Computed values

* InGa$_2$Al$_5$As$_8$ (Cm, monoclinic), B-on-Al substitution (site 1 of 5), substitution level 1/10: HSE06 (remark: doubtful: it includes the strain energy of another functional's geometry) substitution energy 2.42 eV
* La2YB6 (R-3m): LDA (VWN) (remark: doubtful: it includes the strain energy of another functional's geometry) energy of mixing from YB2 and LaB2 in the P6/mmm structure 48.99 meV/atom
* MgAgZn2 (I-4m2): PET-OMat-S (machine-learned potential) shear modulus (Hill average) 21.18 GPa, Young's modulus (Hill average) 57.25 GPa, elastic constant C11 85.44 GPa, elastic constant C12 52.96 GPa, elastic constant C13 55.66 GPa, elastic constant C33 80.15 GPa
* Pb$_2$SBr$_2$ (Cmcm, orthorhombic), freestanding sheet, 1-layer-thick film: r2SCAN+rVV10 cleavage energy 0.45 J/m2
* palladium ditelluride (Pnma, orthorhombic): r²SCAN density of states within about 0.4 eV of the Fermi level 0.429 states/eV per atom
* Pb$_2$Cd$_6$Se$_5$Te$_3$ (P1, triclinic): LDA calculated widest gap near the Fermi level 0.643 eV, calculated gap between filled and empty levels 0.643 eV
* YNi$_2$GeP (I4mm, tetragonal), neutral interstitial P, relative to the pure elements, supercell of 25 atoms: r²SCAN formation energy 3.14 eV
* CaBSi (P-6m2, hexagonal): HSE06 density of states within about 0.2 eV of the Fermi level 0.270 states/eV per atom, mean Fermi velocity 7.159 10⁵ m/s